DFT results

potassium fluoride (Fm-3m, No. 225), +1.5% uniaxial strain along [111] | CHGNet 0.3.0 (machine-learned potential) | energy relative to the unstrained cell 0.347 meV/atom | uniaxial stress, positive in tension 0.385 GPa
titanium monosulphide (P-6m2, No. 187), +2% uniaxial strain along [0001] | PET-OMAD-S (machine-learned potential) | lowest optical phonon at the zone centre (negative if imaginary) 344.8 cm⁻¹
LaNi₆Si₄ (lanthanum nickel silicide) (P-6m2, No. 187) | DFT-PBE | volume 13.2 Å³ per atom
Al2Se3 (R3), +0.75% biaxial strain in the (0001) plane | DFT-r2SCAN | hole mass (harmonic mean over directions) 1.318 m_e | energy relative to the unstrained cell 0.883 meV/atom | mean in-plane stress, positive in tension 0.755 GPa
FeIrPdNi intermetallic (Pmmm, No. 47) | DFT-PBEsol | net moment 1.16 μB per atom
aluminium antimonide, +3% biaxial strain in the (111) plane | DFT-PBEsol | hole mass (harmonic mean over directions) 0.159 m_e | energy relative to the unstrained cell 17.83 meV/atom | mean in-plane stress, positive in tension 3.141 GPa [lab value: unstrained AlSb (F-43m): hole mass = 0.4 m_e (mean value)]
Mo2S3Te (Pmn21) | r²SCAN+D3(BJ) | mean electron mass 0.58 electron masses
Mg₄Hf₂SnSiN₈ (P1, No. 1) | SevenNet-0+D3(BJ) (machine-learned potential) (remark: without LO-TO splitting) | top optical phonon 791 cm⁻¹
ordered TiSe₁.₅S₀.₅ (Cm, No. 8) | r²SCAN+rVV10 | volume 21.5 Å³ per atom
Zr₃GeO₈ (P-4m2, No. 115) | DFT-PBEsol | density 6.031 g/cm³ | mean distance to the nearest neighbour 2.013 Å | lattice constant a 3.522 Å | lattice constant c 10.53 Å | mean distance from the Ge site to its 4 nearest neighbours 1.969 Å
CoNiAl₂ intermetallic (P2/m, No. 10), +1.5% biaxial strain in the (010) plane, other dimensions held | WC | density of states within about 0.2 eV of the Fermi level 0.710 states/eV per atom | mean Fermi velocity 3.346 10⁵ m/s | spin polarisation near the Fermi level -36.87 % | largest spin moment on one atom 0.730 μB
lanthanum orthotantalate (I-4m2, No. 119) | DFT-PBEsol | density 6.632 g/cm³ | mean distance to the nearest neighbour 2.034 Å | lattice constant a 4.020 Å | lattice constant c 11.89 Å | mean distance from the La site to its 4 nearest neighbours 2.246 Å